According to PBE, tetragonal Cs3RbPt2Cl12 (P-4m2) has a Voigt–Reuss–Hill shear modulus of 4.95 GPa, a VRH Young's modulus of 12.58 GPa, a maximum zone-centre vibrational frequency of the computational cell of 317.9 1/cm, a formation energy referenced to the Fm-3m phases of Cs2PtCl6 and Rb2PtCl6 of 1.234 meV per atom, a Poisson's ratio νH in the Hill approximation of 0.271 and an aggregate compressional wave velocity VP of 2.058 km/s. At the SCAN level, the fluorite-type SrCl2 (110) surface (Fm-3m) (17.1-Å-thick slab) shows a CBM depth below vacuum of 1.16 eV. According to r2SCAN, Bi substituting for Nb in Ti2NbN3 (I4/mmm) (1 in 5) has a density of states within about 0.4 eV of the Fermi energy of 0.431 states/eV per atom. According to optB88-vdW, tetragonal Cs3KLi2La2Cl12 (P-4m2) has a calculated band gap of 4.48 eV. According to PET-OMAD-S (machine-learned potential), the orthorhombic Zn5S2Se2Te (100) surface (Imm2) (6.0-Å-thick slab) has a γ_surf of 0.42 J/m². According to r2SCAN+rVV10, ZrCo6Ge6 (P6/mmm) (remark: doubtful: it includes the strain energy of another functional's geometry) has a formation energy of -0.22 eV/atom. According to r2SCAN, the Va_{Al}^× defect in alpha-Al2O3 (R-3c) (40-atom supercell) has a cell spin magnetic moment of 3 Bohr magnetons and a maximum site-projected spin moment of 0.533 Bohr magnetons. According to rVV10, a neutral Se-on-Sb antisite in AsSbSe3 (Pnma) (40-atom cell) has a calculated energy gap between occupied and unoccupied states of 0.000 eV. At the PBE+D3(BJ) level, the Se_{Cd}^× defect (next to 1 Se and 3 Te) in trigonal ordered CdSe0.5Te0.5 (P3m1) (pure-element reservoirs, 36-atom supercell) (remark: doubtful: it includes the strain energy of another functional's geometry) shows an E_f of 1.97 eV. According to rSCAN, trigonal W3TiSi2C6 (P31m) has a density of states within about 0.4 eV of the Fermi energy of 0.395 states/eV per atom. At the PET-OMAD-S (machine-learned potential) level, monoclinic GaAlNP (Cm) shows an atomic volume of 15.0 Å³ per atom. According to PET-OMAD-S (machine-learned potential), half-Heusler LiZnAs (F-43m) has an atomic volume of 16.9 Å³ per atom. At the PBE level, cubic NaLiSe (F-43m) shows a Voigt–Reuss–Hill shear modulus of 12.10 GPa, a VRH Young's modulus of 31.76 GPa, an elastic stiffness coefficient c11 of 52.73 GPa, an elastic stiffness coefficient c12 of 16.03 GPa and an elastic stiffness coefficient c44 of 9.10 GPa. At the LDA level, Sb substituting for Se (next to 3 W) in TaWS2Se2 (P3m1) (1 in 8) (remark: doubtful: it includes the strain energy of another functional's geometry) shows an energy of substitution of 2.23 eV. At the HSE06@PBE level, the B2 KCl (110) surface (Pm-3m) (8.1-Å-thick slab) shows a calculated Eg^dir of 5.373 eV. In experiments on bulk KCl (NaCl structure, Fm-3m), the band gap is 8.5 eV (approximate value). At the PBEsol level, the monoclinic ordered Ge0.5Si0.5O2 (010) surface (Pc) (15.3-Å-thick slab) shows a γ_surf of 1.74 J/m². According to r2SCAN, the rhombohedral ordered Ge0.75Si0.25 (11-20) surface (R3m) (5.9 Å thick hydrogen-passivated film) has a calculated Eg^dir of 1.737 eV. At the r2SCAN level, orthorhombic Mn2Fe3Ni7 (Fmmm) shows a density of states within about 0.4 eV of the Fermi energy of 0.589 states/eV per atom, a spin polarization around the Fermi energy of -52.11 % and a maximum site-projected spin moment of 3.570 Bohr magnetons. At the MACE-MPA-0 (machine-learned potential) level, a neutral Mo vacancy (next to 6 N) in Nb2Mo2CN3 (P3m1) (32-atom cell, from the pure elements) shows an E_f of 2.05 eV. According to PBEsol, the Ni_{Fe}^× defect in L12 Ni3Fe (Pm-3m) (32-atom supercell) has a density of states within about 0.4 eV of the Fermi energy of 0.963 states/eV per atom, a spin polarization around the Fermi energy of -57.31 %, a cell spin magnetic moment of 34.97 Bohr magnetons and a maximum site-projected spin moment of 2.849 Bohr magnetons. According to r2SCAN, the Cl_{N} defect (site 1 of 3) in monoclinic Zr4CN3 (P2/m) (1 out of 12) has a density of states within about 0.4 eV of the Fermi energy of 0.232 states/eV per atom. At the PBEsol level, monoclinic ScCu3In2O6 (C2/m) (remark: without LO-TO splitting) shows a highest-frequency Γ mode without LO–TO splitting of 665 1/cm. At the AM05 level, the Va_{In}^× defect in rhombohedral BiInO3 (R32) (30-atom supercell) (remark: doubtful) shows a cell spin magnetic moment of 0.125 Bohr magnetons and a maximum site-projected spin moment of 0.018 Bohr magnetons. At the PBEsol level, monoclinic GaAl2InO6 (Pm) (remark: doubtful) shows a directional harmonic mean hole mass ⟨1/mh*⟩⁻¹ of 2.063 m₀.